Q: What does MACE-MPA-0 (machine-learned potential) give for GaAlO3 (R32) (-3.6% biaxial strain in the (10-10) plane, other dimensions held)?
A: The strain energy is 41.97 meV/atom and the average in-plane stress (σxx + σyy)/2 (tensile > 0) is -21.61 GPa.

Task: estimate the PET-OMat-S+D3(BJ) (machine-learned potential) result for InGa3N4 (Amm2) (-1% biaxial strain in the (010) plane).
Answer: strain energy 2.529 meV/atom and average in-plane stress (σxx + σyy)/2 (tensile > 0) -3.306 GPa

Q: What does MACE-MPA-0+D3(BJ) (machine-learned potential) give for MgGeN2 (R-3m) (+2% biaxial strain in the (0001) plane)?
A: The strain energy is 12.19 meV/atom and the average in-plane stress (σxx + σyy)/2 (tensile > 0) is 9.714 GPa.

Task: estimate the PET-MAD-S 1.6 (machine-learned potential) result for Ta2Nb2WC5 (R-3m) (-1% biaxial strain in the (0001) plane).
Answer: strain energy 2.639 meV/atom and average in-plane stress (σxx + σyy)/2 (tensile > 0) -3.878 GPa

Task: estimate the PET-OMat-S (machine-learned potential) result for SnGe2Si3N8 (Pm) (+2% uniaxial strain along [010], other dimensions held).
Answer: strain energy 5.718 meV/atom and uniaxial stress (tension positive) 7.323 GPa

Q: What does r²SCAN give for TaNb4N5 (P-6m2) (-2.4% biaxial strain in the (11-20) plane) (remark: doubtful)?
A: The strain energy is 30.84 meV/atom.

Task: estimate the GGA-PBEsol result for Pb2SSe (R-3m) (+1.5% biaxial strain in the (0001) plane).
Answer: strain energy 2.818 meV/atom and average in-plane stress (σxx + σyy)/2 (tensile > 0) 1.133 GPa

Q: What does GGA-PBE give for GeSc2Se2Te2 (I-4m2) (+0.8% biaxial strain in the (001) plane)?
A: The strain energy is 1.212 meV/atom and the average in-plane stress (σxx + σyy)/2 (tensile > 0) is 1.090 GPa.

Task: estimate the GGA-PBE result for TaSiC2 (P3m1) (+1.5% biaxial strain in the (0001) plane).
Answer: strain energy 6.105 meV/atom and average in-plane stress (σxx + σyy)/2 (tensile > 0) 5.713 GPa

Q: What does GGA-PBE give for cubic Cs3Sb (+0.8% biaxial strain in the (110) plane)?
A: The strain energy is 0.363 meV/atom and the average in-plane stress (σxx + σyy)/2 (tensile > 0) is 0.158 GPa.

Q: What does GGA-PBE give for SiGe11 (P3m1) (-1.5% uniaxial strain along [11-20])?
A: The strain energy is 2.084 meV/atom and the uniaxial stress (tension positive) is -1.848 GPa.

Task: estimate the LDA result for W2S3Se (Cm) (-1% biaxial strain in the (100) plane) (remark: doubtful: it includes the strain energy of another functional's geometry).
Answer: strain energy -1.472 meV/atom

Task: estimate the PET-OMAD-S (machine-learned potential) result for LaY3Pt4Bi4 (Cm) (-1.2% biaxial strain in the (001) plane).
Answer: strain energy 3.574 meV/atom and average in-plane stress (σxx + σyy)/2 (tensile > 0) -1.926 GPa

Task: estimate the PBE+D3(BJ) result for WMoS2Se2 (P3m1) (+1% biaxial strain in the (0001) plane).
Answer: strain energy 2.924 meV/atom and average in-plane stress (σxx + σyy)/2 (tensile > 0) 2.484 GPa

Q: What does rigid-ion Morse (force field) give for BaSrTi2O6 (P4/mmm) (+1.5% uniaxial strain along [001])?
A: The strain energy is 1.220 meV/atom and the uniaxial stress (tension positive) is 2.079 GPa.

Task: estimate the r²SCAN result for rhombohedral Sb (-2.25% uniaxial strain along [1-100], other dimensions held).
Answer: strain energy 5.194 meV/atom and uniaxial stress (tension positive) -2.254 GPa

Task: estimate the PBE+D3(BJ) result for CdZnSSe (P3m1) (+2.25% shear strain between [0001] and [11-20]).
Answer: strain energy 0.625 meV/atom and σ_shear 0.345 GPa

Task: estimate the PET-OMAD-S (machine-learned potential) result for K2SbNbO6 (P4/mmm) (-2.4% biaxial strain in the (001) plane).
Answer: strain energy 19.96 meV/atom and average in-plane stress (σxx + σyy)/2 (tensile > 0) -11.17 GPa

Task: estimate the GGA-PBEsol result for Cd5Zn3SSe7 (R3m) (-3.6% biaxial strain in the (0001) plane, other dimensions held).
Answer: strain energy 29.61 meV/atom and average in-plane stress (σxx + σyy)/2 (tensile > 0) -5.326 GPa

Q: What does PET-OMat-S+D3(BJ) (machine-learned potential) give for Y3Sc4N7 (C2/m) (-1.2% biaxial strain in the (001) plane)?
A: The strain energy is 4.746 meV/atom and the average in-plane stress (σxx + σyy)/2 (tensile > 0) is -5.149 GPa.

Task: estimate the PET-MAD-S 1.6 (machine-learned potential) result for PdAuAg2 (Pmm2) (-3% biaxial strain in the (001) plane).
Answer: strain energy 16.21 meV/atom and average in-plane stress (σxx + σyy)/2 (tensile > 0) -5.276 GPa

Task: estimate the r²SCAN result for GaAl3N4 (P-43m) (-2% biaxial strain in the (001) plane).
Answer: strain energy 7.985 meV/atom and average in-plane stress (σxx + σyy)/2 (tensile > 0) -6.425 GPa

Q: What does PET-OMat-S (machine-learned potential) give for VCoSi (F-43m) (+1% biaxial strain in the (001) plane)?
A: The strain energy is 2.658 meV/atom and the average in-plane stress (σxx + σyy)/2 (tensile > 0) is 3.242 GPa.

Task: estimate the Stillinger-Weber (force field) result for Zn8S7Se (P3m1) (+0.75% biaxial strain in the (0001) plane).
Answer: strain energy 0.762 meV/atom and average in-plane stress (σxx + σyy)/2 (tensile > 0) 0.813 GPa

Task: estimate the GGA-PBEsol result for MgZnGeO4 (Imma) (+1% uniaxial strain along [100]).
Answer: strain energy 0.699 meV/atom and uniaxial stress (tension positive) 2.240 GPa

Task: estimate the GGA-PBEsol result for SnSi2C3 (I-4m2) (-2.4% biaxial strain in the (001) plane).
Answer: strain energy 15.92 meV/atom and average in-plane stress (σxx + σyy)/2 (tensile > 0) -9.005 GPa

Q: What does non-SCC DFTB (tight binding) give for 4H-SiC (P6_3mc) (+1.5% biaxial strain in the (0001) plane, other dimensions held)?
A: The strain energy is 7.287 meV/atom and the average in-plane stress (σxx + σyy)/2 (tensile > 0) is 6.870 GPa.

Task: estimate the GGA-PBEsol result for InAlN2 (P3m1) (+2% biaxial strain in the (11-20) plane, other dimensions held).
Answer: strain energy 11.99 meV/atom and average in-plane stress (σxx + σyy)/2 (tensile > 0) 7.278 GPa

Q: What does GGA-PBEsol give for CdSnSiGeO7 (P1) (-1.2% uniaxial strain along [010])?
A: The strain energy is 0.725 meV/atom and the uniaxial stress (tension positive) is -1.443 GPa.

Q: What does Stillinger-Weber (force field) give for HgZnS2 (Cm) (-1.5% uniaxial strain along [010])?
A: The strain energy is 1.288 meV/atom and the uniaxial stress (tension positive) is -1.184 GPa.

Q: What does GGA-PBE give for MgSnN2 (P3m1) (-1.6% biaxial strain in the (11-20) plane)?
A: The strain energy is 4.991 meV/atom and the average in-plane stress (σxx + σyy)/2 (tensile > 0) is -3.356 GPa.

Q: What does PBE+D3(BJ) give for BiSb3SeTe5 (Cm) (-4.5% biaxial strain in the (100) plane)?
A: The strain energy is 29.87 meV/atom and the average in-plane stress (σxx + σyy)/2 (tensile > 0) is -3.331 GPa.